Computed values

We ran PBEsol+D3(BJ) on zincblende tin carbide (uniaxially strained by -0.8% along [110]) and found that its strain energy is 0.815 meV per atom and its uniaxial normal stress (compression negative) is -1.900 GPa. When W2Co2CuAl3 (space group Pmmm) (+1.5% biaxial strain in the (100) plane) is calculated with PET-OMat-S (machine-learned potential) (remark: doubtful: it relaxed to a cell whose proportions differ from the given one's by over 8%), the strain energy is 1.124 meV per atom and the mean biaxial stress (tension positive) is 0.668 GPa.